Calculated properties

| Compound | Case | Theory | Remark | Minimum Cu–Cu bond length [Å] | Longest Cu–Cu bond [Å] | Cu–Cl bond length to the adsorbate [Å] |
|---|---|---|---|---|---|---|
| bare Cu(100) | surface Cu atom (bonded to 8 Cu, and to Cl of the adsorbate; 0.1 Å above the adsorbate-free surface's top heavy atom; one of 3 alike) beside reacted SiHCl3 (split into Cl2HSi (on Cu) and Cl (on Cu)), coverage 0.99 per nm² | r²SCAN+rVV10 | other products may be lower | 2.48 | 2.64 | 2.42 |